- silanol-terminated SiO₂ (α-cristobalite, (101) face) with 4.9 single ≡Si–OH sites per nm², adsorbed product of the step O-AlEt2* → O-Al(CH2CH2)* + C2H6 (earlier: AlEt3 monomer binds at O-H and loses Et as C2H6), adsorbate coverage of 0.61 per nm²: r²SCAN on r²SCAN+rVV10 geometries (remark: the product may have lower forms) E_vac(with adsorbate) − E_vac(without adsorbate) 0.20 eV
- clean Ge(100)-p(2×2) with buckled dimers, adsorbed product of the step Zr(NMe2)4 → Zr(NMe2)3* + NMe2*, adsorbate coverage of 0.78 per nm²: r²SCAN on r²SCAN+rVV10 geometries (remark: the product may have lower forms) E_vac(with adsorbate) − E_vac(without adsorbate) -1.28 eV